1. D019 CrCo3 (P63/mmc): r²SCAN log moment slope with log volume 1.47, hydrostatic bulk modulus 166 GPa
2. tetragonal CaLaMo₂O₈ (I4̄, no. 82): r2SCAN+U shear modulus 27.9 GPa, Young's modulus 76.3 GPa, Poisson ratio 0.37, density 5.06 g/cm³, hydrostatic bulk modulus 95.7 GPa, universal anisotropy index 5.2
3. tetragonal Bi₅La₈Te (I4̄, no. 82): r2SCAN+rVV10 states at Fermi level with spin-orbit coupling 0.97 per eV per atom
4. Co2RhGa3 (P4/mmm): r²SCAN energy of formation -0.36 eV per atom
5. triclinic C₁₆H₂₂O₁₄P₄Pr₂ (P1̄, no. 2): r2SCAN+rVV10 shifted to the HSE06 gap refractive index at 589 nm (at 47° from b) 1.63, refractive index at 589 nm (at 25° from a) 1.78, refractive index at 589 nm (at 39° from c) 1.86
6. hexagonal HoLiSn (P6₃mc, no. 186): r²SCAN mean interband ε2 from 800 to 2500 nm 14
7. Ba8Zr3Sb4O24 (I4/mmm): r²SCAN bulk modulus 138 GPa
8. tetragonal CaSi₃ (I4/mmm, no. 139): r²SCAN interband ε2 (3 eV) 19, interband ε2 (5 eV) 7.9
9. Pd9Au2Bi (P4/mmm): r²SCAN permittivity at 633 nm (ε1) -10, permittivity at 633 nm (ε2) 19
10. orthorhombic InK₃Sb₂ (Ibam, no. 72): HSE computed least direct gap 1.45 eV, computed band gap with spin-orbit coupling 1.24 eV, computed least direct gap with spin-orbit coupling 1.24 eV
11. monoclinic C₁₁H₁₆ClN₅O₂ (Cc, no. 9): r2SCAN+rVV10 elastic constant (C11) 37.9 GPa, elastic constant (C12) 7.2 GPa, elastic constant (C13) 9.0 GPa, elastic constant (C22) 17.9 GPa, elastic constant (C23) 10.5 GPa, elastic constant (C33) 19.8 GPa
12. monoclinic NpPb₂S₆Tl₃ (C2/m, no. 12): r2SCAN+rVV10 energy of formation -0.86 eV per atom
13. triclinic C₇H₅O₂Cl (P1̄, no. 2): r2SCAN+rVV10 elastic constant (C11) 17.5 GPa, elastic constant (C12) 8.6 GPa, elastic constant (C13) 7.6 GPa, elastic constant (C22) 18.7 GPa, elastic constant (C23) 17.3 GPa, elastic constant (C33) 34.8 GPa
14. hexagonal Ga₂Ru₃Y (P6/mmm, no. 191): r²SCAN nearest neighbours (Ru–Ga) 2.54 Å, nearest neighbours (Y–Ga) 3.12 Å
15. tetragonal Cl₄K₃Tl (I4/mmm, no. 139): r2SCAN+rVV10 shifted to the HSE06 gap onset of direct absorption at 1 per μm 4.43 eV, computed onset above band gap 0.02 eV, onset of direct absorption at 10 per μm 4.60 eV, direct absorption at 589 nm 0.00 per μm, efficiency of an ideal solar cell 0.5 μm thick by direct absorption 0.0 %
16. triclinic C₁₁H₁₀O₄ (P1̄, no. 2): r2SCAN+rVV10 mean Bader charge (C) 0.31 e, mean Bader charge (H) 0.13 e, mean Bader charge (O) -1.18 e
17. trigonal Br₆ErKSn (P312, no. 149): HSE (remark: 4f levels left out) computed band gap 4.27 eV
18. orthorhombic F₂O₂W (Pmc2₁, no. 26): r2SCAN+rVV10 shifted to the HSE06 gap onset of direct absorption at 1 per μm 5.16 eV, computed onset above band gap 1.37 eV, onset of direct absorption at 10 per μm 5.21 eV, direct absorption at 589 nm 0.00 per μm, efficiency of an ideal solar cell 0.5 μm thick by direct absorption 0.0 %
19. K3Au3Bi2 (R-3m): r2SCAN+rVV10 electron mass (in the ab plane) 0.12 m_e, electron mass (along c) 6.2 m_e
20. monoclinic AgPt₂Zn₆ (C2/m, no. 12): r²SCAN field gradient Vzz (Ag) 7.33 ×10²¹ V/m², field gradient's asymmetry (Ag) 0.21
21. Sc5AsS5 (C2/m): r²SCAN reflectance (450 nm) 26 %, reflectance (550 nm) 20 %, reflectance (633 nm) 14 %, reflectance (650 nm) 12 %
22. trigonal Br₆InSnV (P312, no. 149): r2SCAN+U+rVV10 electrons per atom (filled shells, In 5s) 1.9, band centre from the valence band top (filled shells, In 5s) -2.79 eV, electrons per atom (filled shells, In 5p) 0.9, electrons per atom (filled shells, Sn 5s) 1.7, band centre from the valence band top (filled shells, Sn 5s) -6.02 eV, electrons per atom (filled shells, Sn 5p) 1.6
23. cubic CaPtSi (P2₁3, no. 198): r²SCAN energy of formation -1.07 eV per atom
24. orthorhombic AlNi₅Si₂ (Pbam, no. 55): r²SCAN interband ε2 (0.5 eV) 105, interband ε2 (0.75 eV) 36, interband ε2 (1 eV) 26, interband ε2 (1.25 eV) 22, interband ε2 (1.5 eV) 24, interband ε2 (2 eV) 17